Simulation summary

Calculations on hexagonal KO2Sc [P63/mmc] with r²SCAN yield a Sc–O nearest-neighbor distance of 2.15 Å and a K–O nearest-neighbor distance of 2.70 Å. With r2SCAN shifted to the HSE06 gap, we obtain for monoclinic AcAg2O4 [C2/c] an index of refraction for a-polarized light (589 nm) of 2.06, a refractive index along c* at a wavelength of 589 nm of 2.36 and a refractive index for 589 nm light polarised parallel to the b-axis of 2.60. Calculations on orthorhombic Cu2Fe3Pt3 [Immm] with r²SCAN yield a DOS at E_F of 0.43 per eV per atom. With r²SCAN, we obtain for orthorhombic Ca2CuPt2 [Immm] an absorption cross section per particle volume (C_abs/V) for a small sphere immersed in water, 400 to 700 nm of 18 μm²/μm³ and an absorption cross section per particle volume (C_abs/V) for a small sphere immersed in water, 700 to 1350 nm of 9.1 μm²/μm³. With r²SCAN, we obtain for orthorhombic Ge3Pd2Sr3 [Cmcm] an intensity reflection coefficient at 450 nm of 43 %, an intensity reflection coefficient at 550 nm of 45 %, an intensity reflection coefficient at 633 nm of 48 % and an intensity reflection coefficient at 650 nm of 50 %. Calculations on AlHO4Si phase Egg with r²SCAN yield a m*_DOS (electrons) of 0.42 m_0, an effective density of states in the conduction band at 300 K of 6.9e+18 cm⁻³, an energy separation to the next conduction band of 2.28 eV, a hole effective mass m_p* of 2.6 m_0, a hole density-of-states effective mass of 3.5 m_0 and an effective valence band density of states (300 K) of 1.6e+20 cm⁻³. Calculations on tetragonal PdZn3 [I4/mmm] with r²SCAN yield an Im ε_inter at ħω = 3 eV of 8.6 and an Im ε_inter at ħω = 5 eV of 7.2. With r²SCAN, we obtain for tetragonal AgHf2Sc2 [I4/mmm] an absorption cross section per particle volume (C_abs/V) for a small sphere immersed in water, 400 to 700 nm of 23 μm²/μm³ and an absorption cross section per particle volume (C_abs/V) for a small sphere immersed in water, 700 to 1350 nm of 5.3 μm²/μm³. With r2SCAN+rVV10, we obtain for rhombohedral Nb4Se10W [R3m] an elastic stiffness constant C11 of 158 GPa, an elastic stiffness constant C12 of 52.4 GPa, an elastic stiffness constant C13 of 10.9 GPa, an elastic stiffness constant C33 of 45.6 GPa, an elastic stiffness constant C44 of 12.2 GPa and an elastic stiffness constant C14 of -3.1 GPa. Calculations on Mg14MnTiO16 [Pmmm] with r2SCAN+U yield a V_zz at the Mn nucleus of 1.92 ×10²¹ V/m², an EFG asymmetry parameter η at the Mn site of 0.22, a Mn NQCC (absolute value) of 15.3 MHz, a highest-frequency Mn NQR line of 4.55 MHz, a V_zz at the Ti nucleus of -5.28 ×10²¹ V/m² and an EFG asymmetry parameter η at the Ti site of 0.08. Calculations on tetragonal Lu2O6Sr3 [I4/mmm] with HSE06 yield a theoretical smallest direct gap of 4.35 eV, a theoretical band gap with SOC of 4.23 eV and a theoretical minimum direct band gap with spin-orbit coupling of 4.26 eV. With r²SCAN, we obtain for tetragonal CrIr6Mn [P4/mmm] (remark: metallic, and in good metals electrons carry most of the heat) a Pugh ratio (K/G) of 1.51, a longitudinal acoustic velocity of 5.52 km s⁻¹, a transverse sound velocity of 3.27 km s⁻¹, a mean sound speed of 3.62 km s⁻¹, a T_Debye of 449 K and a κ_ph,min of 1.2 W m-1 K-1.